Computed values

When Zn2BeO3 (Cmc21) is calculated with r2SCAN+rVV10, the shear elastic modulus is 68 GPa and the Young's modulus E is 181 GPa. When Nb3Se2 (I4/mmm) is calculated with r2SCAN+rVV10, the energy per unit area required to peel a layer from the bulk is 29.53 meV Å⁻². We ran r2SCAN on Sr2Zr7O16 (R-3) and found that its r2SCAN electronic dielectric constant is 4.47. When RhBO3 (R-3c) is calculated with HSE06, the calculated electronic band gap is 3.20 eV. We ran the study of a defect (r2SCAN, against HSE06's band edges) on Cl_i in X2-Sc2SiO5 and found that its defect formation energy for a midgap Fermi level, minimized over the allowed atomic chemical potentials is 2.84 eV and its interstitial formation energy at mid-gap (elemental reference) is 1.64 eV. We ran r2SCANh on Lu3SbO7 (Cmcm) and found that its formation energy per atom is -3.22 eV per atom. We ran r2SCAN+rVV10 on Sc2PtSi (Amm2) and found that its mass density is 7.06 g/cm³, its energy relative to the most stable decomposition products is 16 meV per atom, its E_coh per atom is 5.93 eV per atom and its D(E_F) is 0.44 per eV per atom. We ran r2SCAN on Pd6Si (C2/c) (nonmagnetic calculation) and found that its calculated electronic band gap is 0.00 eV.